Computed values

Crystal; Space group; System; Theory; Remark; Total energy per atom referenced to zero strain [meV atom⁻¹]; Average in-plane normal stress (+ tensile, − compressive) [GPa]
MnFeNi2; Pmmm; +2.4% biaxial strain in the (001) plane, other dimensions held; MEAM (force field); not the ground state; 15.63; 8.455